Simulation summary

TaAlB4 (space group P6/mmm) by PBEsol → theoretical density 7.923 g/cm³, mean nearest-neighbor separation 1.959 Å, unit cell dimension a 2.991 Å, unit-cell parameter c 6.796 Å, Ta-site bond length averaged over the 12 nearest neighbours 2.462 Å
BaSrPtBr (space group P21/m) by r2SCAN → theoretical density 6.363 g/cm³, mean nearest-neighbor separation 3.162 Å, unit cell dimension a 6.356 Å, lattice parameter b 4.574 Å, unit-cell parameter c 9.099 Å, β (conventional cell) 99.46 deg
niobium trialuminide (NbAl3) (space group P6_3/mmc, hexagonal) by r2SCAN → theoretical density 4.560 g/cm³, mean nearest-neighbor separation 2.762 Å, unit cell dimension a 5.587 Å, unit-cell parameter c 4.685 Å, Nb-site bond length averaged over the 12 nearest neighbours 2.826 Å; vs measured: NbAl3 (I4/mmm): density 4.538 g/cm³ (X-ray)
Au2PtTi (space group Cmcm, orthorhombic) by r2SCAN → theoretical density 16.23 g/cm³, mean nearest-neighbor separation 2.747 Å, unit cell dimension a 5.686 Å, lattice parameter b 9.655 Å, unit-cell parameter c 4.747 Å, Au-site bond length averaged over the 12 nearest neighbours 2.853 Å
LuY2AlO6 (space group P3m1, trigonal) by HSE06 → theoretical density 6.458 g/cm³, mean nearest-neighbor separation 2.118 Å, unit cell dimension a 3.507 Å, unit-cell parameter c 11.48 Å, Al-site bond length averaged over the 7 nearest neighbours 2.216 Å
Cs6OTe2 (space group P-3m1) by r2SCAN → theoretical density 4.559 g/cm³, mean nearest-neighbor separation 3.108 Å, unit cell dimension a 8.244 Å, unit-cell parameter c 6.614 Å, average Cs-site bond length (first coordination sphere) 2.875 Å
niobium digermanide (NbGe2) (space group I4/mmm, tetragonal) by r2SCAN → theoretical density 8.106 g/cm³, mean nearest-neighbor separation 2.770 Å, unit cell dimension a 3.387 Å, unit-cell parameter c 8.506 Å, Nb-site bond length averaged over the 10 nearest neighbours 2.788 Å; vs measured: NbGe2 (CrSi2 type, P6222): density 8.2 g/cm³ (x-ray density)
Mg4SSe3 (space group Cm) by r2SCAN → theoretical density 2.999 g/cm³, mean nearest-neighbor separation 2.516 Å, unit cell dimension a 15.26 Å, lattice parameter b 4.174 Å, unit-cell parameter c 7.226 Å, β (conventional cell) 118.2 deg
NbCuRhAl (space group P4mm) by r2SCAN → theoretical density 8.395 g/cm³, mean nearest-neighbor separation 2.596 Å, unit cell dimension a 2.894 Å, unit-cell parameter c 6.764 Å, Cu-site bond length averaged over the 13 nearest neighbours 2.756 Å
Hg3ZnTe4 (space group R3m, rhombohedral) by r2SCAN → theoretical density 7.249 g/cm³, mean nearest-neighbor separation 2.770 Å, unit cell dimension a 4.564 Å, unit-cell parameter c 44.86 Å, Zn-site bond length averaged over the 4 nearest neighbours 2.717 Å
SnHfSe2Te2 (space group P-3m1, trigonal) by r2SCAN+rVV10 → theoretical density 6.742 g/cm³, mean nearest-neighbor separation 2.804 Å, unit cell dimension a 3.915 Å, unit-cell parameter c 13.18 Å, Sn-site bond length averaged over the 6 nearest neighbours 2.901 Å
ZnCd3S4 (space group P-43m, cubic) by r2SCAN → theoretical density 4.630 g/cm³, mean nearest-neighbor separation 2.425 Å, unit cell dimension a 5.753 Å, mean interatomic distance between cadmium and its 4 nearest neighbouring atoms 2.539 Å
selenium(VI) oxide (SeO3) (space group P2_1/c, monoclinic) by r2SCAN+D3(BJ) → theoretical density 3.667 g/cm³, mean nearest-neighbor separation 1.636 Å, unit cell dimension a 6.228 Å, lattice parameter b 4.330 Å, unit-cell parameter c 9.103 Å, β (conventional cell) 110.5 deg; vs measured: SeO3 (P-421c): density 3.44 g/cm³
Zr3Se2 (space group I4/mmm, tetragonal) by r2SCAN+rVV10 → theoretical density 6.613 g/cm³, mean nearest-neighbor separation 2.755 Å, unit cell dimension a 3.625 Å, unit-cell parameter c 16.50 Å, average Zr-site bond length (first coordination sphere) 3.011 Å
CdCa2S3 (space group Immm, orthorhombic) by r2SCAN → theoretical density 3.395 g/cm³, mean nearest-neighbor separation 2.589 Å, unit cell dimension a 3.791 Å, lattice parameter b 4.826 Å, unit-cell parameter c 15.44 Å, S-site bond length averaged over the 2 nearest neighbours 2.589 Å
zinc-blende gallium mononitride (space group F-43m, cubic), (110)-plane biaxial strain: +2.4% by r2SCAN → theoretical density 5.898 g/cm³, mean nearest-neighbor separation 1.960 Å, shortest N–X distance (X in the first shell) 1.960 Å, d_max from N to its first coordination shell 1.983 Å, εzz (z normal to the (110) plane) -1.183 %; vs measured: unstrained GaN (zincblende, F-43m): density 6.095 g/cm³